ZrO2 (polar orthorhombic Pca2₁) doped with Ga on 6.25% of the cation sublattice and charge-balanced by vacancies on 1.56% of O sites, epitaxial constraint: polar phase (001), biaxial strain +1%, orientation of lowest energy for this phase, 1 SQS, Zr30Ga2O63 | r2SCAN+rVV10 | ECN of Ga 4.9 | average bond length of Ga 1.958 Å | ECN of Zr 6.5 | average bond length of Zr 2.141 Å | ECN of O 3.3 | average bond length of O 2.129 Å
iron-doped zinc blende GaN, 8.33 at.% on the cation sublattice, cell and ions relaxed to zero stress, single Ga44Fe4N48 SQS cell | r2SCAN+rVV10 (remark: an electronic state is unsure) | ECN of Ga 4.0 | average bond length of Ga 1.944 Å | ECN of Fe 4.0 | average bond length of Fe 1.963 Å | ECN of N 4.0 | average bond length of N 1.946 Å
wurtzite GaN co-doped with Be (4.17% of cation sites) and Ge (4.17% of cation sites), cell and ions relaxed to zero stress, single Ga44Be2Ge2N48 SQS cell | r2SCAN+rVV10 | ECN of Ga 4.0 | average bond length of Ga 1.941 Å | ECN of Be 4.0 | average bond length of Be 1.815 Å | ECN of Ge 4.0 | average bond length of Ge 1.877 Å
wurtzite GaN co-doped with Mg (16.7% of cation sites) and Hf (16.7% of cation sites), (0001) film, ε_xx = ε_yy = 0%, single SQS cell (Ga32Mg8Hf8N48) | r2SCAN+rVV10 | ECN of Ga 3.9 | average bond length of Ga 1.955 Å | ECN of Mg 4.0 | average bond length of Mg 2.063 Å | ECN of Hf 4.0 | average bond length of Hf 2.042 Å